Calculated properties

rev-vdW-DF2 run on Y2Pd2Cu3 (space group #12) finished: density of states within about 0.2 eV of the Fermi level = 0.497 states/eV per atom
AM05 run on PtAu4(101) surface (space group #87), 6.9 Å thin film finished: density of states within about 0.2 eV of the Fermi level = 0.333 states/eV per atom
GGA-PBEsol run on MnFeB2(010) surface (space group #38), 5.8 Å thin film finished: density of states within about 0.2 eV of the Fermi level = 0.624 states/eV per atom, spin polarisation near the Fermi level = -24.23 %, largest spin moment on one atom = 2.746 μB
r2SCAN+rVV10 run on Pd3Zn2Al2 (space group #166) finished: density of states within about 0.2 eV of the Fermi level = 0.242 states/eV per atom
r²SCAN run on Nb3Se2 (space group #139), atomically thin sheet, 2-layer finished: density of states within about 0.2 eV of the Fermi level = 0.355 states/eV per atom
r²SCAN run on BaYPt2 (space group #123) finished: density of states within about 0.2 eV of the Fermi level = 0.431 states/eV per atom, mean Fermi velocity = 6.080 10⁵ m/s
r2SCAN+rVV10 run on YNi6Ge6(10-11) surface (space group #191), 11.5 Å thin film finished: density of states within about 0.2 eV of the Fermi level = 0.616 states/eV per atom
r2SCAN+D3(BJ) run on YPdZn (space group P-62m), (10-10) surface, 12.5 Å film finished: density of states within about 0.2 eV of the Fermi level = 0.732 states/eV per atom
LDA run on Zr5TiZn6(010) surface (space group #65), 13.8 Å thin film finished: density of states within about 0.2 eV of the Fermi level = 0.752 states/eV per atom
v2-sregTM run on Ca2Pd2Bi (space group P4/mbm), (100) surface, 3.9 Å film finished: density of states within about 0.2 eV of the Fermi level = 0.521 states/eV per atom
LDA run on MgAgCu2 (space group I-4m2) finished: density of states within about 0.2 eV of the Fermi level = 0.299 states/eV per atom, mean Fermi velocity = 11.41 10⁵ m/s
HSE03 run on MgIrGe(100) surface (space group #129), 12.2 Å thin film finished: density of states within about 0.2 eV of the Fermi level = 0.389 states/eV per atom
r²SCAN run on Pd3Ni, (0001)-oriented film, ~9 Å thick, outermost Pd replaced by Pt (remark: doubtful) finished: density of states within about 0.2 eV of the Fermi level = 1.044 states/eV per atom
vdW-DF2 run on RhAg8(100) surface (space group #139), 8.5 Å thin film (remark: doubtful) finished: density of states within about 0.2 eV of the Fermi level = 0.330 states/eV per atom
GAM run on Ti6PtGe2(10-10) surface (space group #189), 6.2 Å thin film finished: density of states within about 0.2 eV of the Fermi level = 1.575 states/eV per atom
r²SCAN run on Ca2Fe2Ge2N(010) surface (space group #12), 3.9 Å thin film finished: density of states within about 0.2 eV of the Fermi level = 0.580 states/eV per atom
v2-sregTM run on Sc2TeS (space group R3m) finished: density of states within about 0.2 eV of the Fermi level = 0.236 states/eV per atom, mean Fermi velocity = 2.784 10⁵ m/s
r2SCAN+rVV10 run on Ti4RuFe3(110) surface (space group #123), 10.4 Å thin film finished: density of states within about 0.2 eV of the Fermi level = 0.653 states/eV per atom
r²SCAN run on Fe7Ir(100) surface (space group #139), 10.1 Å thin film finished: density of states within about 0.2 eV of the Fermi level = 0.690 states/eV per atom, spin polarisation near the Fermi level = -60.77 %, largest spin moment on one atom = 3.104 μB
GGA-PBEsol run on MnRh3Pt(010) surface (space group #11), 7.6 Å thin film (remark: not the ground state) finished: density of states within about 0.2 eV of the Fermi level = 1.414 states/eV per atom, spin polarisation near the Fermi level = 15.14 %, largest spin moment on one atom = 3.816 μB
HSE06 run on Pd2NiAu3Sn6(110) surface (space group #12), 4.0 Å thin film finished: density of states within about 0.2 eV of the Fermi level = 0.348 states/eV per atom
r²SCAN run on VPd3Cu2(110) surface (space group #123), 11.6 Å thin film finished: density of states within about 0.2 eV of the Fermi level = 0.786 states/eV per atom
HSE06 run on Ir5Rh4(100) surface (space group #139), 8.1 Å thin film (remark: doubtful) finished: density of states within about 0.2 eV of the Fermi level = 0.840 states/eV per atom
MS-B86bl run on TiTaZnC, (11-20)-oriented film, around 9 Å in thickness, indices relative to the ordered structure's axes finished: density of states within about 0.2 eV of the Fermi level = 0.562 states/eV per atom
HSE06 run on LaNiAl4Ge2 (space group R-3m), (10-10) surface, 5.9 Å film finished: density of states within about 0.2 eV of the Fermi level = 0.357 states/eV per atom
HSE06 run on Sc4CoCu3 (space group P4/mmm) finished: density of states within about 0.2 eV of the Fermi level = 0.500 states/eV per atom, spin polarisation near the Fermi level = 9.02 %, largest spin moment on one atom = 1.556 μB
HSE06 run on Sc2ZrO(10-10) surface (space group #194), 8.2 Å thin film finished: density of states within about 0.2 eV of the Fermi level = 0.747 states/eV per atom
GGA-PBEsol run on AuAsTe(001) surface (space group #12), 19.7 Å thin film finished: density of states within about 0.2 eV of the Fermi level = 0.271 states/eV per atom
GGA-PBEsol run on VCr(010) surface (space group #74), 8.1 Å thin film finished: density of states within about 0.2 eV of the Fermi level = 1.034 states/eV per atom
MGGAC run on Ti2In (space group #194) finished: density of states within about 0.2 eV of the Fermi level = 1.110 states/eV per atom
HSE06 run on MgZrSb, (100) film, about 11 Å thick (on the ordered crystal's own axes), with Zn for the outermost Mg finished: density of states within about 0.2 eV of the Fermi level = 0.270 states/eV per atom
GGA-PBEsol run on Hf3Si(111) surface (space group #221), 12.2 Å thin film finished: density of states within about 0.2 eV of the Fermi level = 0.998 states/eV per atom